According to r2SCAN, a neutral Fe vacancy defect in FeIr5 in Cmmm (48-atom cell) has a DOS within ~0.4 eV of EF of 0.932 states/eV per atom, a spin polarization P close to the Fermi level of 1.41 %, a total magnetic moment per cell of 3.676 Bohr magnetons and a largest on-site spin moment of 3.265 Bohr magnetons.